Calculated properties

| Compound | Symmetry | Case | Functional | Result |
|---|---|---|---|---|
| Ca₀.₈₉₂Mg₀.₁₀₈O | Fm3̄m, cubic | random solid solution | r2SCAN | alloy mixing energy E_mix 38.1 meV atom⁻¹; interaction parameter Ω 0.792 eV per shared site; ρ_calc 3.39 g cm⁻³; deviation from Vegard's law, (V − V_Vegard)/V_Vegard 0.7 % |
| W(S₀.₉₃₆O₀.₀₆₄)₂ | R3m, rhombohedral | random solid solution | r²SCAN+rVV10 | alloy mixing energy E_mix 15.5 meV atom⁻¹; interaction parameter Ω 0.389 eV per shared site; ρ_calc 7.62 g cm⁻³; deviation from Vegard's law, (V − V_Vegard)/V_Vegard 1.4 % |
| Y0.238La0.762OF | P4/nmm | random alloy | r2SCAN | alloy mixing energy E_mix 15.7 meV atom⁻¹; interaction parameter Ω 0.259 eV per shared site; ρ_calc 5.80 g cm⁻³; deviation from Vegard's law, (V − V_Vegard)/V_Vegard 0.2 % |
| Mg0.625V0.375S | Fm-3m | random alloy | r2SCAN | alloy mixing energy E_mix 9.2 meV atom⁻¹; interaction parameter Ω 0.078 eV per shared site; net spin magnetic moment per atom 0.00 μ_B/atom; ρ_calc 3.23 g cm⁻³; deviation from Vegard's law, (V − V_Vegard)/V_Vegard 0.7 % |